Formula	Symmetry	Theory	Result
orthorhombic MnAl6	-	DFT (LDA)	V/N 14.6 Å^3/atom
Th2CN	R-3m	DFT (r2SCAN)	ΔH_f -1.10 eV/atom